Calculated properties

HSE06+D3 predicts that AlTiSe3 (Cmc21) has a computed direct band gap of 1.19 eV and a theoretical density of 4.63 g/cc.

r2SCAN+U predicts that ZnCo2MnO4 (Amm2, #38) has a net magnetic moment μ of 0.0 μB/atom.

r²SCAN predicts that BaNiC (P21/m, #11) has a formation energy from the elements of 0.0 eV per atom.

r²SCAN gives the (010) surface of ScGaAl2O6 (Pna21) a specific surface energy of 1.8 J/m2.